First-principles data

| Compound | Symmetry | System | Theory | Remark | Result |
|---|---|---|---|---|---|
| BaBi₄O₆Br₂ | No. 139 | neutral V_O center (next to 4 Bi), 26-atom simulation cell | r2SCAN | - | density of states N(E) averaged over approximately E_F ± 0.4 eV 0.176 states/eV per atom |
| infinite-layer SrCuO₂ | No. 123 | Al_Cu center, 25% Al doping | mBEEF | doubtful: the average over energy may be far from the value at the Fermi level itself, and can even change the other way | density of states N(E) averaged over approximately E_F ± 0.4 eV 0.126 states/eV per atom |
| Ba2TiRuO6 | P4/mmm | neutral Ru-on-Ti antisite, 40-atom cell | PBEsol | - | density of states N(E) averaged over approximately E_F ± 0.4 eV 0.428 states/eV per atom; electron spin polarization in an energy window around E_F -3.44 %; total magnetic moment per cell 4.975 μB; max. atomic spin moment m_s 0.962 μB |
| Ca₂MgAg₃ | No. 164 | Ta_Ca center (site 2 of 3), substituted fraction x = 1/12 | r2SCAN | - | density of states N(E) averaged over approximately E_F ± 0.4 eV 0.522 states/eV per atom |
| PuBr₃ | No. 63 | - | r²SCAN+D3(BJ) | doubtful | density of states N(E) averaged over approximately E_F ± 0.4 eV 0.579 states/eV per atom; electron spin polarization in an energy window around E_F 100 % |
| Ti6PdAu | Pm-3 | Pt substituting for Pd, 1 in 4 | LDA | - | density of states N(E) averaged over approximately E_F ± 0.4 eV 1.256 states/eV per atom |
| Mg₃Y₃Pt₂Al | No. 157 | Hf_Y center, substituted fraction x = 1/9 | HISS | - | density of states N(E) averaged over approximately E_F ± 0.4 eV 0.523 states/eV per atom |
| Be₁₂Nb₁₇V | No. 83 | - | PBEsol | - | density of states N(E) averaged over approximately E_F ± 0.4 eV 0.915 states/eV per atom |
| La₄Pt₃Au | No. 25 | - | OFR2 | - | density of states N(E) averaged over approximately E_F ± 0.4 eV 0.784 states/eV per atom |
| SrCa₂Zn₉ | No. 12 | - | rMS-RPBEl | - | density of states N(E) averaged over approximately E_F ± 0.4 eV 0.409 states/eV per atom |
| Au₄Cu₃In | No. 12 | neutral Cu_In center, 32-atom simulation cell | PBEsol | doubtful: it relaxed to a cell whose proportions differ from the given one's by over 8% | density of states N(E) averaged over approximately E_F ± 0.4 eV 0.308 states/eV per atom |
| La₂RuNi₃Si₄ | No. 115 | Cu_Ru center, substituted fraction x = 1/4 | HSE06 | - | density of states N(E) averaged over approximately E_F ± 0.4 eV 0.369 states/eV per atom |
| La₃Cr₂N₆ | No. 139 | - | vdW-DF | - | density of states N(E) averaged over approximately E_F ± 0.4 eV 0.525 states/eV per atom; electron spin polarization in an energy window around E_F 51.65 % |
| HfPtNi₄ | No. 216 | Mn_Ni center, substituted fraction x = 1/16 | PBEsol | - | density of states N(E) averaged over approximately E_F ± 0.4 eV 1.052 states/eV per atom; electron spin polarization in an energy window around E_F 0.90 %; total magnetic moment per cell 3.517 μB; max. atomic spin moment m_s 2.760 μB |
| EuIrAl4Si2 | P4/mmm | Rh substituting for Ir, 1 in 4 | HSE06 | - | density of states N(E) averaged over approximately E_F ± 0.4 eV 0.202 states/eV per atom; electron spin polarization in an energy window around E_F 6.22 %; total magnetic moment per cell 27.78 μB; max. atomic spin moment m_s 6.922 μB |
| In₆N₂P₃Sb | No. 6 | neutral V_N center (site 2 of 2), 24-atom simulation cell | optB88-vdW | - | density of states N(E) averaged over approximately E_F ± 0.4 eV 0.183 states/eV per atom |
| Ca₈Sb₅Te | No. 82 | neutral V_Sb center (site 1 of 2), 28-atom simulation cell | HSE06 | doubtful: the average over energy may be far from the value at the Fermi level itself, and can even change the other way | density of states N(E) averaged over approximately E_F ± 0.4 eV 0.102 states/eV per atom |
| La₂Zn₃Ga₄Sn | No. 21 | Al_Ga center (site 2 of 3), substituted fraction x = 1/12 | GAM | - | density of states N(E) averaged over approximately E_F ± 0.4 eV 0.427 states/eV per atom |
| NbPtPd₄ | No. 65 | neutral V_Pt center, 36-atom simulation cell | r²SCAN+D3(BJ)-ATM | - | density of states N(E) averaged over approximately E_F ± 0.4 eV 0.623 states/eV per atom |
| Ti₂TaMn | No. 123 | Mo_Ti center, substituted fraction x = 1/16 | HSE03 | - | density of states N(E) averaged over approximately E_F ± 0.4 eV 0.656 states/eV per atom |
| ScZr₂As | No. 63 | Sb_As center, substituted fraction x = 1/6 | HSE06 | - | density of states N(E) averaged over approximately E_F ± 0.4 eV 0.618 states/eV per atom |
| Sc6In2O | Fm-3m | - | r²SCAN+SOC | - | density of states N(E) averaged over approximately E_F ± 0.4 eV 1.028 states/eV per atom |
| Ta₂WN₃ | No. 143 | - | PBEsol | - | density of states N(E) averaged over approximately E_F ± 0.4 eV 0.384 states/eV per atom |
| LuPtAs | No. 194 | Au_Pt center, substituted fraction x = 1/12 | r2SCAN | - | density of states N(E) averaged over approximately E_F ± 0.4 eV 0.228 states/eV per atom |
| InAl₃N₃As | No. 6 | Ge_As center, substituted fraction x = 1/4 | mTASK | - | density of states N(E) averaged over approximately E_F ± 0.4 eV 0.116 states/eV per atom |
| fluorite PuO₂ | - | neutral Liᵢ center, 24-atom simulation cell | PBEsol+U | doubtful | density of states N(E) averaged over approximately E_F ± 0.4 eV 0.322 states/eV per atom; electron spin polarization in an energy window around E_F 100 % |
| In3SbTe2 | C2/m | Se substituting for Te, 1 in 10 | r2SCAN | - | density of states N(E) averaged over approximately E_F ± 0.4 eV 0.279 states/eV per atom |
| MnAgIn₂Se₄ | No. 121 | - | r2SCAN | - | density of states N(E) averaged over approximately E_F ± 0.4 eV 0.300 states/eV per atom; electron spin polarization in an energy window around E_F -43.18 %; max. atomic spin moment m_s 4.189 μB |
| YNp₃H₈ | No. 221 | - | LDA | - | density of states N(E) averaged over approximately E_F ± 0.4 eV 1.346 states/eV per atom; electron spin polarization in an energy window around E_F 76.18 %; G_H 30.68 GPa; modulus of elasticity (Hill average) 82.67 GPa; max. atomic spin moment m_s 2.894 μB; E_mix (ref. NpH₂ and YH₂, both Fm3̄m) 6.143 meV/atom |
| W₃Mo₈ | No. 12 | - | PBEsol | - | density of states N(E) averaged over approximately E_F ± 0.4 eV 0.600 states/eV per atom |
| V₂Pd | No. 227 | - | optB88-vdW | - | density of states N(E) averaged over approximately E_F ± 0.4 eV 0.956 states/eV per atom |
| SnSi6C2Ge5 | P1 | As substituting for Ge (site 1 of 5), 1 in 10 | GFN1-xTB (tight binding) | - | density of states N(E) averaged over approximately E_F ± 0.4 eV 0.137 states/eV per atom |